Simulation summary

Crystal  Symmetry  Method  Result
NaZnCl3  C2/c  r2SCAN+rVV10  ΔHf -1.69 eV atom⁻¹
Ce2Ir5B4  Fmmm  r²SCAN  Vzz(B) 0.78 ×10²¹ V/m²; boron electric field gradient (EFG) asymmetry parameter 0.65; absolute value of eQV_zz/h at the boron nucleus 0.769 MHz; highest B NQR frequency 0.411 MHz
Rb4Ce3USe8  R-3m  r2SCAN+rVV10  valence band edge splitting ΔEv between spin channels 2.08 eV; conduction band edge splitting ΔEc between spin channels 0.25 eV
Rb2Be3Se4  Ibam  r²SCAN  ΔE_hull 0.0 meV atom⁻¹; cohesive energy per atom 3.68 eV atom⁻¹; crystallographic density Dx 4.12 g/cm^3
Rb3AcU2Te6  C2/m  r2SCAN+rVV10  number of electrons in occupied 5f states per U atom 3.2; normalized first moment of the occupied U 5f projected density of states about the VBM -0.18 eV; number of electrons in occupied 5s states per Te atom 1.7; normalized first moment of the occupied Te 5s projected density of states about the VBM -10.99 eV; number of electrons in occupied 5p states per Te atom 4.7; normalized first moment of the occupied Te 5p projected density of states about the VBM -2.64 eV
Ca2Cu3O4Br2  I4/mmm  r²SCAN  magnetization M 0.09 μ_B/atom
TiTaV2O6  P1  HSE  calculated Eg^dir 2.23 eV; bandgap calculated with spin–orbit coupling (SOC) 2.02 eV
Al2SnO(BO3)2  R32  r2SCAN + spin-orbit coupling  valence-band spin splitting Δv 3 meV; energy separation of the spin-split conduction bands 0.00 meV
Rb2ZnPu3O12  R-3m  r²SCAN  hole eff. mass (ab plane) 11 m₀
Ti4Al2CO  P-3m1  r²SCAN  resistivity × MFP, worst axis 87.8 ×10⁻¹⁶ Ω m²
BaMnSn2Br8  P-1  r2SCAN+U+rVV10  valence band DOS mass 4.7 m₀; effective density of states for holes at T = 300 K 2.5e+20 cm^-3; VB1–VB2 splitting in the spin channel of the VBM 0.03 eV
Mn3RhAs4  P2/m  HSE  calculated band gap 0.00 eV
RbTlZrS3  P21/m  r2SCAN+rVV10  electron effective mass along b 0.50 m₀; conduction-band effective mass at 19° from the c axis 11 m₀; electron effective mass m* along a direction tilted 19° from the reciprocal axis a* 39 m₀
Ca2InBiN  P4/mmm  r²SCAN  ΔHf -0.77 eV atom⁻¹
HgZnS2  P-4m2  HSE  calculated band gap 1.54 eV
C10H8Cl2Cu2N2  P21/c  r2SCAN+rVV10  valence band DOS mass 13 m₀; effective density of states for holes at T = 300 K 1.1e+21 cm^-3; energy separation between the two highest valence bands 0.00 eV